Computed values

[DFT-r2SCAN] Mn3 Nb1 Ti3 [P6̄m2]: elastic shear modulus = 70 GPa, Young's modulus (Y) = 172 GPa
[r2SCAN+rVV10] mitrofanovite Pt₃Te₄ [R3̄m]: elastic shear modulus = 35 GPa, Young's modulus (Y) = 89 GPa
[DFT-r2SCAN] CaIn10O16 [R3m]: elastic shear modulus = 37 GPa, Young's modulus (Y) = 101 GPa
[r2SCAN+rVV10] Ba2 Li1 Rh1 [R3m]: elastic shear modulus = 6 GPa, Young's modulus (Y) = 15 GPa
[r2SCAN+U] Bi2 Co1 Mn1 O6 [C2/c]: elastic shear modulus = 64 GPa, Young's modulus (Y) = 165 GPa
[DFT-r2SCAN] B1 Co3 Fe3 Ga2 [P6̄2m]: elastic shear modulus = 80 GPa, Young's modulus (Y) = 208 GPa
[DFT-r2SCAN] Pd8Ge [I4/mmm]: elastic shear modulus = 30 GPa, Young's modulus (Y) = 85 GPa
[DFT-r2SCAN] Ag2 Cd1 In1 [Pmm2]: elastic shear modulus = 27 GPa, Young's modulus (Y) = 74 GPa
[DFT-r2SCAN] Ga7 Pt3 [Im3̄m]: elastic shear modulus = 56 GPa, Young's modulus (Y) = 146 GPa
[r2SCAN+D4] Al1 Ge1 Se3 [R3̄]: elastic shear modulus = 21 GPa, Young's modulus (Y) = 53 GPa
[DFT-r2SCAN] Rh2 Sr3 [R3̄]: elastic shear modulus = 15 GPa, Young's modulus (Y) = 38 GPa
[DFT-r2SCAN] F6 Ni1 Zn1 [R3̄]: elastic shear modulus = 37 GPa, Young's modulus (Y) = 87 GPa
[DFT-r2SCAN] Ag2 As1 Cu1 S4 [Pmn2₁]: elastic shear modulus = 19 GPa, Young's modulus (Y) = 53 GPa
[r2SCAN+rVV10] Ba1 Ca1 Pb1 [Pnma]: elastic shear modulus = 19 GPa, Young's modulus (Y) = 47 GPa
[DFT (LDA)] Ca2 La3 N4 [C2/m]: elastic shear modulus = 50 GPa, Young's modulus (Y) = 126 GPa
[DFT-r2SCAN] Y2GeSe [R-3m]: elastic shear modulus = 47 GPa, Young's modulus (Y) = 115 GPa